Simulation summary

According to r2SCAN+U, Au_{i} in Ba6La2Fe4O15 (Cc, monoclinic) has a binding energy of one added Au atom of -2.84 eV, a volume that one added Au atom takes up of 25.9 Å³ and a change of the cell's net moment with one Au atom added of -1 μB.